Compound, Space group, System, Functional, Result
rock-salt mercury selenide, Fm-3m, at 4.5 GPa, optB88-vdW, mean density of states in a window of roughly ±0.2 eV centred on EF 0.522 states/eV per atom; average band velocity magnitude at EF 6.815 10⁵ m/s
triclinic C34H20F4O2, P-1, at 3 GPa, HSE06+D3(BJ), lowest q = 0 optical phonon frequency ν_opt (minus sign if imaginary) 66.82 cm⁻¹